tetragonal MnAl3 in P42/mnm, biaxially strained by +0.8% in the (001) plane | r2SCAN | DOS within ~0.4 eV of E_F 0.187 states/eV per atom | spin polarization P close to the Fermi level 22.40 % | max. atomic spin moment m_s 1.159 Bohr magnetons